Calculations on Hf(CH3O)(MeCp)2(NH2) adsorbed on Hf/N-terminated HfN(100) with rev-vdW-DF2 yield a longest Hf–C bond in the adsorbed species of 2.82 Å, a r(Hf–O) within the adsorbate of 2.17 Å, a r(C–O) within the adsorbate of 1.42 Å and a r(Hf–N) within the adsorbate of 2.22 Å.